DFT results

We ran r2SCAN+rVV10 on Cs2Tl4SbF9 (Cm, No. 8) and found that its density ρ is 6.91 g/cm^3, its energy relative to competing phases is 38 meV per atom and its atomisation energy per atom is 3.71 eV per atom.
We ran r2SCAN+rVV10 on K5AlTe4 (Pmmn, No. 59) and found that its density ρ is 2.76 g/cm^3, its energy relative to competing phases is 71 meV per atom and its atomisation energy per atom is 2.91 eV per atom.
We ran r2SCAN+rVV10 on IrAsTe (P213) and found that its density ρ is 11.09 g/cm^3, its energy relative to competing phases is -65 meV per atom and its atomisation energy per atom is 4.90 eV per atom. Measurements on IrAsTe (pyrite type, Pa-3) find a density of 11.19 g/cm³ (298 K, X-ray density).
We ran r2SCAN+rVV10 on EuSiF6 (R-3m, No. 166) and found that its density ρ is 5.31 g/cm^3, its energy relative to competing phases is -73 meV per atom and its atomisation energy per atom is 5.37 eV per atom.
We ran r2SCAN on YbAg (Cmcm, No. 63) and found that its density ρ is 9.27 g/cm^3, its energy relative to competing phases is -33 meV per atom, its atomisation energy per atom is 2.79 eV per atom and its DOS(E_F) is 0.90 per eV per atom. Experimentally, YbAg (high-temperature form, CsCl type, Pm-3m) has a density of 9.36 g/cm³ (X-ray density, X-ray diffraction).
We ran PBE on Ba3Pd2Bi12 (I4/mmm, No. 139) and found that its density ρ is 9.34 g/cm^3, its energy relative to competing phases is 78 meV per atom, its atomisation energy per atom is 2.91 eV per atom and its DOS(E_F) is 0.57 per eV per atom.
We ran r2SCAN+D4 on Pt2Xe3F14 (P-1, No. 2) and found that its density ρ is 4.73 g/cm^3 and its energy relative to competing phases is 7 meV per atom.
When Ba3BeS4 (I-43m, No. 217) is calculated with r2SCAN, the density ρ is 4.38 g/cm^3, the energy relative to competing phases is 235 meV per atom and the atomisation energy per atom is 4.61 eV per atom.
We ran r2SCAN+U on Sr2MnCrO6 (Cm, No. 8) and found that its density ρ is 5.35 g/cm^3 and its energy relative to competing phases is 29 meV per atom.
When Ta2NCl2 (P-3m1, No. 164) is calculated with PBE, the density ρ is 7.71 g/cm^3, the atomisation energy per atom is 5.76 eV per atom and the DOS(E_F) is 0.60 per eV per atom.
We ran r2SCAN on FeBeSi (Fdd2, No. 43) and found that its density ρ is 5.38 g/cm^3 and its atomisation energy per atom is 4.65 eV per atom. As measured, FeBeSi (Γ) has a density of 5.13 g/cm³.
When CrZrF6 (I4/mmm) is calculated with r2SCAN+U, the density ρ is 3.06 g/cm^3 and the energy relative to competing phases is 37 meV per atom.
When K5As2O4(N3)3 (Cm, No. 8) is calculated with LDA, the density ρ is 2.74 g/cm^3.
We ran r2SCAN on ZrFe4Si2 (P4_2/mnm, No. 136) (no spin) and found that its density ρ is 7.17 g/cm^3, its atomisation energy per atom is 4.98 eV per atom and its DOS(E_F) is 1.244 per eV per atom. When ZrFe4Si2 (P42/mnm) is measured, the density is 6.63 g/cm³.
When LiScSn (P6_3/mmc, No. 194) is calculated with r2SCAN, the density ρ is 4.65 g/cm^3, the atomisation energy per atom is 3.54 eV per atom and the DOS(E_F) is 0.423 per eV per atom.
When LiSrScF6 (P2_1/c, No. 14) is calculated with r2SCAN, the density ρ is 3.46 g/cm^3, the energy relative to competing phases is 24 meV per atom and the atomisation energy per atom is 5.41 eV per atom.
When K4S3 (R-3m, No. 166) is calculated with r2SCAN+rVV10, the density ρ is 2.00 g/cm^3, the energy relative to competing phases is 84 meV per atom and the atomisation energy per atom is 2.95 eV per atom.
When Rb2MoF6 (I4/m) is calculated with r2SCAN+U, the density ρ is 3.75 g/cm^3 and the energy relative to competing phases is 27 meV per atom.
We ran r2SCAN on NaAuCO3 (P6_3/mcm, No. 193) and found that its density ρ is 3.86 g/cm^3, its energy relative to competing phases is 46 meV per atom and its atomisation energy per atom is 4.70 eV per atom.
We ran r2SCAN on KNiSbO4 (Cm, No. 8) and found that its density ρ is 4.67 g/cm^3, its energy relative to competing phases is 37 meV per atom and its atomisation energy per atom is 4.35 eV per atom.
We ran r2SCAN on Cu2HgS2 (Amm2, No. 38) and found that its density ρ is 6.82 g/cm^3, its energy relative to competing phases is 65 meV per atom and its atomisation energy per atom is 3.01 eV per atom.
When LiMg2MnH6 (P-3m1, No. 164) is calculated with r2SCAN, the density ρ is 2.13 g/cm^3 and the atomisation energy per atom is 2.47 eV per atom.
We ran r2SCAN on NaLuOsH6 (F-43m, No. 216) and found that its density ρ is 7.88 g/cm^3, its energy relative to competing phases is -106 meV per atom and its atomisation energy per atom is 3.62 eV per atom.
We ran HSE06 on Sm2Be2SiO7 (P-421m) and found that its density ρ is 5.79 g/cm^3 and its energy relative to competing phases is -21 meV per atom.
When CuInSnS4 (Imma, No. 74) is calculated with r2SCAN+rVV10, the density ρ is 4.91 g/cm^3, the energy relative to competing phases is -27 meV per atom and the atomisation energy per atom is 3.83 eV per atom. In the lab, CuInSnS4 (cubic, Fd-3m) shows a density of 4.906 g/cm³ (calculated from X-ray cell).
We ran r2SCAN+rVV10 on Na8O(O2)(OH)4 (C2/m) and found that its density ρ is 2.35 g/cm^3, its energy relative to competing phases is 41 meV per atom and its atomisation energy per atom is 3.38 eV per atom.
When TaNb4Si2B (Fmmm) is calculated with PBE, the density ρ is 8.42 g/cm^3, the energy relative to competing phases is 28 meV per atom, the atomisation energy per atom is 7.09 eV per atom and the DOS(E_F) is 0.23 per eV per atom.
We ran r2SCAN on KAsO3 (Pbcm, No. 57) and found that its density ρ is 3.56 g/cm^3, its energy relative to competing phases is 8 meV per atom and its atomisation energy per atom is 4.11 eV per atom.
When LaAuSn (P6_3mc, No. 186) is calculated with r2SCAN, the density ρ is 9.54 g/cm^3, the energy relative to competing phases is -80 meV per atom, the atomisation energy per atom is 4.49 eV per atom and the DOS(E_F) is 0.11 per eV per atom.
We ran r2SCAN+U on K4MnMo3O12 (P1) and found that its density ρ is 3.26 g/cm^3 and its energy relative to competing phases is 40 meV per atom.
We ran r2SCAN on BaFeSi (P21/m) and found that its density ρ is 4.42 g/cm^3, its energy relative to competing phases is 123 meV per atom, its atomisation energy per atom is 4.03 eV per atom and its DOS(E_F) is 0.60 per eV per atom.
We ran PBE on Fe3Sn2Sb (P6/mmm, No. 191) and found that its density ρ is 7.98 g/cm^3, its energy relative to competing phases is 44 meV per atom, its atomisation energy per atom is 3.92 eV per atom and its DOS(E_F) is 0.69 per eV per atom.